PBEsol+SOC gives FeBaO2H in P4/mmm a density of states within about 0.2 eV of the Fermi level of 0.422 states/eV per atom, a largest spin moment on one atom of 2.504 μB and a largest orbital moment on one atom, in size of 0.034 μB.
SCAN predicts that the Cr-Ni-Al compound CrNiAl2 in P4/mmm has a density of states within about 0.2 eV of the Fermi level of 0.411 states/eV per atom, a mean Fermi velocity of 4.633 10⁵ m/s, a spin polarisation near the Fermi level of -25.03 % and a largest spin moment on one atom of 2.530 μB.